[rev-vdW-DF2] atomic oxygen incorporated interstitially just below the (111)-oriented Cu surface, O adlayer at 15.8 at./nm² (8 at./cell), most weakly held atom buried at its energetically preferred site 2.15–4.3 Å down, rest of the layer still on the surface (remark: metastable, as a structure with a displaced host atom lies over 1 eV lower): largest displacement of a host atom (in the cell, from all its O atoms together) = 0.35 Å, strain energy of the host lattice (in the cell, from all its O atoms together) = 1.07 eV
[rev-vdW-DF2] transition state of oxygen in-diffusion at the Al–Ir-terminated IrAl(110) surface, the most weakly bound atom of an adsorbed layer of 9.8 O atoms/nm² (5 per cell), with the others left on the surface, between its most stable site up to 2.15 Å deep and that 2.15 to 4.3 Å deep (remark: the saddle leads to a state with a displaced host atom): largest displacement of a host atom (in the cell, from all its O atoms together) = 1.11 Å, strain energy of the host lattice (in the cell, from all its O atoms together) = 3.90 eV